First-principles data

bare (100) face of TiN, reaction Y(MeCp)3 → C18H20Y* + H* (by C-H scission, on the surface's metal atoms; Y(MeCp)3 = tris(methylcyclopentadienyl)yttrium) at a full inhibitor layer of aniline (bound by aniline → C6H6N* + ½ H2; 4.5 per nm²), 1.78 nm² cell, gas at 10 Pa by transition-state theory on optB88-vdW//r2SCAN+rVV10 (remark: not checked against measurements; a higher saddle may lie on the way; from a constrained structure, not a true saddle; with estimated vibrations) -> Arrhenius activation energy referenced to the adsorbed state at 250 °C 3.16 eV, log10 of the rate constant from the adsorbed state in s⁻¹ at 250 °C -17.1, log10 of the reactive sticking coefficient at 250 °C -29.1
OH-terminated amorphous HfO2 (6.7 OH nm⁻²), reaction O-H* + ZrCp(NMe2)3 → O-Zr(C5H5)(NMe2)2* + HNMe2 (ZrCp(NMe2)3 = (cyclopentadienyl)tris(dimethylamido)zirconium) at a full inhibitor layer of aniline (bound by aniline + OH* → C6H6N* + H2O; 4.2 per nm²), 1.19 nm² cell, gas at 10 Pa by transition-state theory on ωB97M-V//r2SCAN+rVV10 (remark: not checked against measurements; a surface atom is drawn up, over an unknown barrier; from a constrained structure, not a true saddle; one patch of a glass that a learned potential made; with estimated vibrations) -> Arrhenius activation energy referenced to the adsorbed state at 250 °C 2.09 eV, log10 of the rate constant from the adsorbed state in s⁻¹ at 250 °C -10.4, log10(k_−1/s⁻¹) for the reverse step at 250 °C 9.7, log10 of the reactive sticking coefficient at 250 °C -22.2
bare W(110), reaction HfCl4 → HfCl3* + Cl* at a full inhibitor layer of pinacolborane (bound by HBpin → BC6H12O2* + ½ H2; 2.7 per nm²), 1.48 nm² cell, gas at 10 Pa by transition-state theory on optB88-vdW//r2SCAN+rVV10 (remark: not checked against measurements; from a constrained structure, not a true saddle; the inhibitors move aside, over an unknown barrier; the top may be a constrained point on the way into the layer; with estimated vibrations) -> Arrhenius activation energy referenced to the adsorbed state at 250 °C 1.10 eV, log10 of the rate constant from the adsorbed state in s⁻¹ at 250 °C 1.0, log10(k_−1/s⁻¹) for the reverse step at 250 °C 5.6, log10 of the forward rate per site in s⁻¹ at 250 °C, ignoring the reverse reaction -6.8
bare Ru(0001) surface, reaction Ru(acac)3 → C15H20O6Ru* + H* (by C-H scission; Ru(acac)3 = tris(acetylacetonato)ruthenium) at a full inhibitor layer of (dimethylamino)trimethylsilane (bound by SiMe3(NMe2) → SiC5H14N* + ½ H2; 1.9 per nm²), 1.57 nm² cell, gas at 10 Pa by transition-state theory on r2SCAN+rVV10 (remark: not checked against measurements; an unconfirmed saddle; the inhibitors move aside, over an unknown barrier; with estimated vibrations) -> Arrhenius activation energy referenced to the adsorbed state at 250 °C 0.64 eV, log10 of the pre-exponential factor for the reaction from the adsorbed state in s⁻¹ at 250 °C 9.0, log10 of the rate constant from the adsorbed state in s⁻¹ at 250 °C 2.8, log10(k_−1/s⁻¹) for the reverse step at 250 °C 4.2, log10 of the reactive sticking coefficient at 250 °C -9.1